{"compound": "calcite-type aluminum orthoborate", "system": "gap: HSE06, wavelength: 193, thickness: 500", "method": "r2SCAN with independent particles and HSE06's gap, at 193 nm", "n at 193 nm (for ħω < direct Eg)": 1.85, "optical birefringence at λ = 193 nm (provided ħω is below the direct bandgap)": 0.091}